Ru (P63/mmc), cleavage through a sheet of Mg on Ru sites in the (0001) plane, 3.95 Mg per nm² or 1 per 4 primitive cells of the plane, neutral cell, cut between atomic planes 2.13 Å apart by r²SCAN+rVV10 on r²SCAN geometries (remark: the same calculation in r2SCAN missed its lab check) → change in the relaxed work of separation per Mg atom (its segregation energy from the crystal to the new surface, negative if it embrittles) -1.62 eV, relative change in the relaxed work of separation (from the pure crystal's) -15.7 %
aluminum (Fm-3m), brittle cleavage along a (111) sheet of Mg solutes occupying Al lattice sites, magnesium sheet concentration 3.63/nm², equivalent to 1 in every 4 primitive planar cells, neutral supercell, split at an interlayer distance of 2.30 Å by r²SCAN+rVV10 on r²SCAN geometries (remark: the same calculation in r2SCAN missed its lab check) → change in the relaxed work of separation per Mg atom (its segregation energy from the crystal to the new surface, negative if it embrittles) -0.33 eV, relative change in the relaxed work of separation (from the pure crystal's) -8.7 %